1. a 2-atom Nb cluster on a free monolayer of MoS2, with one top S in 16 missing, lowest form found, unreacted with the surface: r2SCAN+rVV10 (remark: this method missed its lab check; rests on an intact structure that is metastable against reacting with the surface; the flat form isn't level) energy per atom relative to the bulk metal 1.76 eV, energy released per atom on forming the adsorbed cluster from free gas-phase atoms (positive if exothermic) 5.00 eV
2. Nb_4 on a bare (110)-oriented rutile TiO₂ substrate, lowest-energy structure found, unreacted with the surface: rev-vdW-DF2 (remark: the same calculation in r2SCAN+rVV10 missed its lab check; rests on an intact structure that is metastable against reacting with the surface; a cluster changed between flat and heaped in this method; depends on the slab's thickness) energy per atom relative to the bulk metal 1.23 eV, ΔE of fission into supported clusters of size 2 and 2 1.87 eV
3. supported Pd_5 cluster on bare β-phase Si₃N₄(0001), lowest-energy structure found, unreacted with the surface: r2SCAN+rVV10 (remark: this method missed its lab check; this method wrongly makes the bulk metal magnetic; the surface is metastable, as it has a lower form) energy per atom relative to the bulk metal 0.18 eV
4. 5-atom Rh cluster on θ-TaN(0001) with a full layer of NH in the sites of the next N, lowest-energy structure found, unreacted with the surface: r2SCAN+rVV10 (remark: this method missed its lab check; rests on an intact structure that is metastable against reacting with the surface; the program warned about an electronic state; the slab's magnetism may be an artefact; an idealized termination) energy per atom relative to the bulk metal 2.56 eV, energy released per atom on forming the adsorbed cluster from free gas-phase atoms (positive if exothermic) 3.23 eV
5. Co_4/m-ZrO₂(-111) (clean surface), lowest-energy structure found, unreacted with the surface: DFT-PBEsol (remark: the same calculation in r2SCAN+rVV10 missed its lab check) energy per atom relative to the bulk metal 2.06 eV, energy released per atom on forming the adsorbed cluster from free gas-phase atoms (positive if exothermic) 3.76 eV, ΔE of fission into supported clusters of size 2 and 2 2.43 eV